triclinic Au1 Cu3 S2 (space group P1, No. 1), 197Au nuclear gamma resonance (NGR) spectrum by DFT-r2SCAN => ΔEQ(Au) -3.75 mm/s, zz component of the Au electric-field-gradient tensor in its principal axis system -34.7 ×10²¹ V/m², EFG asymmetry (Au) 0.32
tetragonal In1 Mn2 Pd9 (space group P4/mmm, No. 123) by r2SCAN with spin–orbit coupling => Mn orbital moment for magnetization along the c axis 0.014 Bohr magnetons, Mn orbital moment for magnetization along the a axis 0.014 Bohr magnetons
monoclinic Al1 Ir1 Y2 (space group P21/m, No. 11), 193Ir nuclear gamma resonance (NGR) spectrum by DFT-r2SCAN => ΔEQ(Ir) -5.38 mm/s, zz component of the Ir electric-field-gradient tensor in its principal axis system -34.0 ×10²¹ V/m², EFG asymmetry (Ir) 0.40
NbN on β-Ga2O3(100) by DFT-r2SCAN => interfacial energy σ 0.02 J/m^2